Calculated properties

trigonal ordered Cd₀.₅Zn₀.₅Te in P3m1 was studied in WC, where its average electron effective mass equals 0.05 m0.
tetragonal magnesium monoxide (MgO) in P4₂/mnm was studied in RPBE, where its average electron effective mass equals 0.38 m0.
monoclinic ordered GeSe₀.₃₇₅Te₀.₆₂₅ in Cm was studied in rev-vdW-DF2 (remark: doubtful: the gap is so narrow that the bands may be inverted), where its average electron effective mass equals 0.49 m0.
Within PBEsol, LiSbF6 in R-3 is found to have an average electron effective mass of 1.03 m0.
hexagonal Ba₂H₃NO₆ in P6̄2m (lattice parameters set to Sr₂H₃NO₆ values) was studied in PBEsol, where its average electron effective mass equals 3.21 m0.
HgZnSn2O6 in R3 (+2.4% biaxial strain in the (0001) plane) was studied in PBE, where its average electron effective mass equals 0.10 m0.
CaSnO3 in R-3 (at 6 GPa) was studied in PBE+D3(BJ), where its average electron effective mass equals 0.39 m0.
tetragonal Ba₂ZrPbO₆ in P4/mmm was studied in PBE, where its average electron effective mass equals 0.29 m0.
Within LDA, Ga2Al3P3As2 in Cm (remark: doubtful) is found to have an average electron effective mass of 0.34 m0.
Within r2SCAN, Zr2TiGeO8 in Cm (-1.2% biaxial strain in the (010) plane) (remark: doubtful) is found to have an average electron effective mass of 5.82 m0.
Within rev-vdW-DF2, Sn4SSe3 in Pm is found to have an average electron effective mass of 0.17 m0.
monoclinic HfSn₃O₈ in C2/m was studied in PBEsol, where its average electron effective mass equals 0.27 m0.
trigonal MgCd₂Zn₃Se₆ in P31m (uniaxial ε_[11̄00] = +2.4%, ε⊥ = 0) was studied in PBE+U, where its average electron effective mass equals 0.12 m0.
Sn2GeSi3N8 in C2 (-0.8% biaxial strain in the (001) plane) was studied in PBE, where its average electron effective mass equals 0.28 m0.
orthorhombic silicon(IV) selenide (SiSe₂) in Ibam (lattice parameters set to SiS₂ values) was studied in PBE+D3(BJ), where its average electron effective mass equals 0.46 m0.
Within r2SCAN, tetragonal calcium zirconium trioxide (CaZrO₃) in P4mm is found to have an average electron effective mass of 0.68 m0.